[r2SCAN meta-GGA] Pr2Fe2O3Se2 [I4/mmm]: m*_DOS (electrons) = 11 m_e, effective DOS Nc (T = 300 K) = 9.3e+20 cm⁻³, gap to the next-higher conduction band in the same spin channel = 0.43 eV, effective mass (holes) = 5.8 m_e, mh* (DOS) = 6.8 m_e, 300 K effective density of valence-band states NV = 4.4e+20 cm⁻³
[r2SCAN meta-GGA] EuYAl6(BO3)8 [C2, no. 5]: m*_DOS (electrons) = 13 m_e, effective DOS Nc (T = 300 K) = 1.2e+21 cm⁻³, energy distance to the bottom of the conduction band of opposite spin = 3.89 eV, effective mass (holes) = 29 m_e, mh* (DOS) = 12 m_e, 300 K effective density of valence-band states NV = 1.1e+21 cm⁻³
[r2SCAN meta-GGA] KNaOsO4 [I-4, no. 82]: m*_DOS (electrons) = 3.2 m_e, effective DOS Nc (T = 300 K) = 1.4e+20 cm⁻³, energy difference between the first and second conduction bands = 0.55 eV, effective mass (holes) = 17 m_e, mh* (DOS) = 23 m_e, 300 K effective density of valence-band states NV = 2.7e+21 cm⁻³
[r²SCAN+rVV10] K2BaCdBr6 [R3, no. 146]: m*_DOS (electrons) = 0.49 m_e, effective DOS Nc (T = 300 K) = 8.6e+18 cm⁻³, energy difference between the first and second conduction bands = 1.52 eV, effective mass (holes) = 8.1 m_e, mh* (DOS) = 15 m_e, 300 K effective density of valence-band states NV = 1.5e+21 cm⁻³
[r²SCAN+rVV10] Rb6OSe2 [P-3m1, no. 164]: m*_DOS (electrons) = 0.33 m_e, effective DOS Nc (T = 300 K) = 4.7e+18 cm⁻³, energy difference between the first and second conduction bands = 1.91 eV, effective mass (holes) = 24 m_e, mh* (DOS) = 25 m_e, 300 K effective density of valence-band states NV = 3.1e+21 cm⁻³
[r²SCAN+rVV10] MgAl2Te4 [R-3m, no. 166]: m*_DOS (electrons) = 1.4 m_e, effective DOS Nc (T = 300 K) = 4.1e+19 cm⁻³, energy difference between the first and second conduction bands = 0.17 eV, effective mass (holes) = 1.7 m_e, mh* (DOS) = 5.8 m_e, 300 K effective density of valence-band states NV = 3.5e+20 cm⁻³
[r2SCAN meta-GGA] MnGe4Se5 [I4, no. 79]: m*_DOS (electrons) = 0.71 m_e, effective DOS Nc (T = 300 K) = 1.5e+19 cm⁻³, gap to the next-higher conduction band in the same spin channel = 0.26 eV, effective mass (holes) = 0.31 m_e, mh* (DOS) = 1.2 m_e, 300 K effective density of valence-band states NV = 3.2e+19 cm⁻³
[r2SCAN meta-GGA] KAgB2Cl8 [R-3, no. 148]: m*_DOS (electrons) = 0.92 m_e, effective DOS Nc (T = 300 K) = 2.2e+19 cm⁻³, energy difference between the first and second conduction bands = 1.60 eV, effective mass (holes) = 4.2 m_e, mh* (DOS) = 9.3 m_e, 300 K effective density of valence-band states NV = 7.1e+20 cm⁻³
[r²SCAN+rVV10] RbSmCdCl6 [P-31c, no. 163]: m*_DOS (electrons) = 1.3 m_e, effective DOS Nc (T = 300 K) = 3.8e+19 cm⁻³, energy difference between the first and second conduction bands = 0.00 eV, effective mass (holes) = 14 m_e, mh* (DOS) = 14 m_e, 300 K effective density of valence-band states NV = 1.3e+21 cm⁻³
[r²SCAN+rVV10] RbAlUS4 [P-1, no. 2]: m*_DOS (electrons) = 2.6 m_e, effective DOS Nc (T = 300 K) = 1e+20 cm⁻³, gap to the next-higher conduction band in the same spin channel = 0.18 eV, energy distance to the bottom of the conduction band of opposite spin = 1.01 eV, effective mass (holes) = 30 m_e, mh* (DOS) = 11 m_e
[r2SCAN meta-GGA] Rb2La2IrO7 [R-3c]: m*_DOS (electrons) = 13 m_e, effective DOS Nc (T = 300 K) = 1.2e+21 cm⁻³, gap to the next-higher conduction band in the same spin channel = 0.00 eV, effective mass (holes) = 8.3 m_e, mh* (DOS) = 10 m_e, 300 K effective density of valence-band states NV = 8.1e+20 cm⁻³
[r²SCAN+rVV10] K2TcI2Cl4 [C2/m, no. 12]: m*_DOS (electrons) = 4.0 m_e, effective DOS Nc (T = 300 K) = 2e+20 cm⁻³, gap to the next-higher conduction band in the same spin channel = 0.01 eV, effective mass (holes) = 3.1 m_e, mh* (DOS) = 3.6 m_e, 300 K effective density of valence-band states NV = 1.7e+20 cm⁻³
[r²SCAN+rVV10] Cs2CuCmBr6 [Fm-3m, no. 225]: m*_DOS (electrons) = 23 m_e, effective DOS Nc (T = 300 K) = 2.7e+21 cm⁻³, gap to the next-higher conduction band in the same spin channel = 0.11 eV, effective mass (holes) = 1.4 m_e, mh* (DOS) = 4.3 m_e, 300 K effective density of valence-band states NV = 2.2e+20 cm⁻³
[r²SCAN+rVV10] Bi2Sn3Se6 [R-3m, no. 166]: m*_DOS (electrons) = 0.26 m_e, effective DOS Nc (T = 300 K) = 3.3e+18 cm⁻³, energy difference between the first and second conduction bands = 0.60 eV, effective mass (holes) = 0.35 m_e, mh* (DOS) = 1.5 m_e, 300 K effective density of valence-band states NV = 4.6e+19 cm⁻³
[r²SCAN+rVV10] Rb2BaUSe4 [P2/m]: m*_DOS (electrons) = 2.4 m_e, effective DOS Nc (T = 300 K) = 9.6e+19 cm⁻³, gap to the next-higher conduction band in the same spin channel = 0.21 eV, energy distance to the bottom of the conduction band of opposite spin = 0.99 eV, effective mass (holes) = 2.2 m_e, mh* (DOS) = 2.5 m_e
[r²SCAN+rVV10] Sr2(C2HO4)2(C2O4)·2H2O [P2_1/c, no. 14]: m*_DOS (electrons) = 5.0 m_e, effective DOS Nc (T = 300 K) = 2.8e+20 cm⁻³, energy difference between the first and second conduction bands = 0.00 eV, effective mass (holes) = 7.7 m_e, mh* (DOS) = 12 m_e, 300 K effective density of valence-band states NV = 1e+21 cm⁻³
[r²SCAN+rVV10] C12H10Cl2HgN4 [P-1, no. 2]: m*_DOS (electrons) = 5.2 m_e, effective DOS Nc (T = 300 K) = 3e+20 cm⁻³, energy difference between the first and second conduction bands = 0.06 eV, effective mass (holes) = 3.5 m_e, mh* (DOS) = 6.1 m_e, 300 K effective density of valence-band states NV = 3.7e+20 cm⁻³
[r²SCAN+rVV10] MgUI6 [P-31m, no. 162]: m*_DOS (electrons) = 11 m_e, effective DOS Nc (T = 300 K) = 9.8e+20 cm⁻³, gap to the next-higher conduction band in the same spin channel = 0.00 eV, effective mass (holes) = 11 m_e, mh* (DOS) = 7.8 m_e, 300 K effective density of valence-band states NV = 5.4e+20 cm⁻³
[r²SCAN+rVV10] Cs2NpCl4F2 [C2/m, no. 12]: m*_DOS (electrons) = 13 m_e, effective DOS Nc (T = 300 K) = 1.2e+21 cm⁻³, gap to the next-higher conduction band in the same spin channel = 0.00 eV, energy distance to the bottom of the conduction band of opposite spin = 0.34 eV, mh* (DOS) = 22 m_e, 300 K effective density of valence-band states NV = 2.6e+21 cm⁻³
[r²SCAN+rVV10] Cs2RuI2F4 [C2/m, no. 12]: m*_DOS (electrons) = 6.6 m_e, effective DOS Nc (T = 300 K) = 4.2e+20 cm⁻³, gap to the next-higher conduction band in the same spin channel = 0.33 eV, energy distance to the bottom of the conduction band of opposite spin = 0.70 eV, effective mass (holes) = 2.2 m_e, mh* (DOS) = 1.6 m_e
[r²SCAN+rVV10] PbLa2Br2 [R-3m, no. 166]: m*_DOS (electrons) = 1.5 m_e, effective DOS Nc (T = 300 K) = 4.6e+19 cm⁻³, energy difference between the first and second conduction bands = 1.11 eV, effective mass (holes) = 1.4 m_e, mh* (DOS) = 2.9 m_e, 300 K effective density of valence-band states NV = 1.2e+20 cm⁻³
[r2SCAN meta-GGA] Na2H2Te [C2/c, no. 15]: m*_DOS (electrons) = 0.60 m_e, effective DOS Nc (T = 300 K) = 1.2e+19 cm⁻³, energy difference between the first and second conduction bands = 0.84 eV, effective mass (holes) = 1.7 m_e, mh* (DOS) = 4.3 m_e, 300 K effective density of valence-band states NV = 2.2e+20 cm⁻³
[r2SCAN meta-GGA] Na5AgCl6 [C2/m, no. 12]: m*_DOS (electrons) = 0.44 m_e, effective DOS Nc (T = 300 K) = 7.3e+18 cm⁻³, energy difference between the first and second conduction bands = 2.35 eV, effective mass (holes) = 4.8 m_e, mh* (DOS) = 6.2 m_e, 300 K effective density of valence-band states NV = 3.9e+20 cm⁻³
[r²SCAN+rVV10] KAuBrCl2 [C2/m, no. 12]: m*_DOS (electrons) = 2.2 m_e, effective DOS Nc (T = 300 K) = 8.2e+19 cm⁻³, energy difference between the first and second conduction bands = 3.30 eV, effective mass (holes) = 3.1 m_e, mh* (DOS) = 7.2 m_e, 300 K effective density of valence-band states NV = 4.8e+20 cm⁻³
[r²SCAN+rVV10] C3H9Cl3GaOP [Cc, no. 9]: m*_DOS (electrons) = 0.74 m_e, effective DOS Nc (T = 300 K) = 1.6e+19 cm⁻³, energy difference between the first and second conduction bands = 0.42 eV, effective mass (holes) = 11 m_e, mh* (DOS) = 8.3 m_e, 300 K effective density of valence-band states NV = 6e+20 cm⁻³
[r²SCAN+U] nickelpicromerite (K2Ni(SO4)2·6H2O): m*_DOS (electrons) = 12 m_e, effective DOS Nc (T = 300 K) = 1.1e+21 cm⁻³, gap to the next-higher conduction band in the same spin channel = 0.00 eV, energy distance to the bottom of the conduction band of opposite spin = 0.59 eV, effective mass (holes) = 10 m_e, mh* (DOS) = 5.2 m_e
[r²SCAN+rVV10] NaPb2BiSe4 [P2/m, no. 10]: m*_DOS (electrons) = 0.16 m_e, effective DOS Nc (T = 300 K) = 1.5e+18 cm⁻³, energy difference between the first and second conduction bands = 0.49 eV, effective mass (holes) = 0.75 m_e, mh* (DOS) = 1.4 m_e, 300 K effective density of valence-band states NV = 4.2e+19 cm⁻³
[r²SCAN+rVV10] CdZn4Te4Se [Imm2]: m*_DOS (electrons) = 0.11 m_e, effective DOS Nc (T = 300 K) = 9.6e+17 cm⁻³, energy difference between the first and second conduction bands = 1.18 eV, effective mass (holes) = 0.48 m_e, mh* (DOS) = 0.86 m_e, 300 K effective density of valence-band states NV = 2e+19 cm⁻³
[r²SCAN+rVV10] Y2In3PuTe6 [C2/m, no. 12]: m*_DOS (electrons) = 10 m_e, effective DOS Nc (T = 300 K) = 8.5e+20 cm⁻³, gap to the next-higher conduction band in the same spin channel = 0.00 eV, effective mass (holes) = 0.85 m_e, mh* (DOS) = 1.2 m_e, 300 K effective density of valence-band states NV = 3.4e+19 cm⁻³
[r2SCAN meta-GGA] Mg(NO3)2 [Pa-3, no. 205]: m*_DOS (electrons) = 41 m_e, effective DOS Nc (T = 300 K) = 6.6e+21 cm⁻³, energy difference between the first and second conduction bands = 0.00 eV, effective mass (holes) = 45 m_e, ΔE(VB1–VB2) = 0.00 eV
[r²SCAN+rVV10] Tl3LaTb2Se6 [C2/m, no. 12]: m*_DOS (electrons) = 3.1 m_e, effective DOS Nc (T = 300 K) = 1.4e+20 cm⁻³, energy difference between the first and second conduction bands = 0.01 eV, effective mass (holes) = 0.31 m_e, mh* (DOS) = 0.32 m_e, 300 K effective density of valence-band states NV = 4.6e+18 cm⁻³
[r²SCAN+rVV10] RbKPdCl4 [Pmmm]: m*_DOS (electrons) = 1.7 m_e, effective DOS Nc (T = 300 K) = 5.7e+19 cm⁻³, energy difference between the first and second conduction bands = 4.10 eV, effective mass (holes) = 3.7 m_e, mh* (DOS) = 7.8 m_e, 300 K effective density of valence-band states NV = 5.5e+20 cm⁻³